Crystal & Space group & System & Theory & Remark & Result \\
\hline
MgPd2Cu & - & (110)-oriented film, ca. 11 Å thick, outermost copper exchanged for manganese & WC & - & magnetic moment 0.45 μB per atom \\
full-Heusler TiMn2Al & - & indium atom occupying an aluminum lattice site (In_Al), 1/8 substitution & vdW-DF-cx & doubtful & DOS near E_F (about ±0.4 eV) 0.763 states/eV per atom; spin polarization near the Fermi level -73.28 %; total magnetization of the cell 23.6 Bohr magnetons; largest single-site spin moment (m_max) 1.771 Bohr magnetons \\
YPd5Te & P4/mmm & Gd substituting for Y, 1 in 4 & LDA & - & DOS near E_F (about ±0.4 eV) 0.363 states/eV per atom; spin polarization near the Fermi level -0.18 %; total magnetization of the cell 7.039 Bohr magnetons; largest single-site spin moment (m_max) 6.931 Bohr magnetons \\
MgTi2Mo & - & (110)-oriented film, ~9 Å thick, indexed on the ordered crystal's axes, outermost Mg replaced by Ag & PBEsol & - & DOS near E_F (about ±0.2 eV) 1.120 states/eV per atom \\
silver aluminum disulfide & No. 33 & chlorine atom occupying a sulfur lattice site (Cl_S) (site 2 of 2), 1/16 substitution & SevenNet-0 (machine-learned potential) & - & substitutional energy -0.31 eV \\
Sc4RuZnGa2 & R-3m & Au substituting for Ru, 1 in 4 & LDA & doubtful: it includes the strain energy of another functional's geometry & substitutional energy -0.31 eV \\
tin ditelluride & No. 166 & - & LDA & doubtful: it includes the strain energy of another functional's geometry & formation energy -0.13 eV atom⁻¹ \\
IrSi & P21/c & (010) surface, 11.4 Å film & PBEsol & - & E_surf 2.28 J/m2 \\
gadolinium indate & No. 62 & neutral indium antisite on the gadolinium site (In_Gd), cell size N_atoms = 40 & PBEsol & - & total magnetization of the cell 49 Bohr magnetons; largest single-site spin moment (m_max) 6.861 Bohr magnetons \\
PbSnRu2O6 & R3 & - & vdW-DF-cx & - & DOS near E_F (about ±0.4 eV) 0.726 states/eV per atom; largest single-site spin moment (m_max) 0.010 Bohr magnetons \\
Hf2SSe3 & - & Sb substituting for Se (site 1 of 3) in a sheet, 1 in 18 & HSE06 & doubtful & substitutional energy 3.19 eV \\
CrCo5As & No. 123 & neutral arsenic antisite on the cobalt site (As_Co) (12-fold site), cell size N_atoms = 28 & PBEsol & - & average outward breathing displacement of the defect's nearest neighbours 0.033 angstrom; maximum host-atom displacement Δr_max 0.097 angstrom \\
Pt2Sn3 & No. 167 & (10-11) slab, t_film = 11.1 Å & r2SCAN & doubtful & DOS near E_F (about ±0.2 eV) 0.503 states/eV per atom \\
In4GaAsSb4 & No. 119 & (100) slab, t_film = 6.7 Å & HSE06 & - & theoretical E_g^dir 0.845 eV \\
ZnGaAlSe3Te & No. 1 & antimony atom occupying a tellurium lattice site (Sb_Te), 1/5 substitution & LDA & doubtful: it includes the strain energy of another functional's geometry & substitutional energy 1.47 eV \\
half-Heusler TaCoSn & - & lead atom occupying a tin lattice site (Pb_Sn), 1/8 substitution & HSE06 & - & theoretical largest spacing between adjacent energy levels near the Fermi level 1.483 eV; theoretical energy gap between occupied and unoccupied states 1.483 eV \\